- Ca2SnGeS4 (P2/m): evGW0@r2SCAN calculated electronic band gap 1.99 eV
- antifluorite dicalcium germanide, +0.75% biaxial strain in the (001) plane: WC calculated electronic band gap 0.53 eV